{"compound": "free-standing Hf0.5Zr0.5O2 slab (parent phase: monoclinic P21/c, orientation: (-101), cation layers: 8)", "system": "Hf and Zr in alternate planes, with 1 HCl taken up on each face per 35 Å² cell", "method": "r2SCAN+rVV10", "remark": "the same calculation in HSE06 missed its lab check; sensitive to the arrangement of H; the k-mesh can miss a band edge", "ionization energy from the bulk VBM averaged over both surfaces [eV]": 8.11}
{"compound": "free-standing ZrO2 slab (parent phase: monoclinic P21/c, orientation: (-111), cation layers: 5)", "system": "with 2 H2O taken up on each face per 44 Å² cell", "method": "one-shot HSE06 on r2SCAN+rVV10 orbitals and geometries", "remark": "this method missed its lab check; sensitive to the arrangement of H; the k-mesh can miss a band edge", "ionization energy from the bulk VBM averaged over both surfaces [eV]": 7.35}
{"compound": "slab model of the orthorhombic Pca21 HfO2 (011) surface (free-standing, 4 cation layers)", "system": "polar axis c, bare", "method": "HSE06 on r2SCAN+rVV10 geometries", "remark": "this method missed its lab check; it may have no barrier to the lower form; only metastable; the k-mesh can miss a band edge", "ionization energy from the bulk VBM at the positive polar surface [eV]": 6.98, "depth of the bulk valence band maximum below the vacuum level of the negative polar face [eV]": 7.71}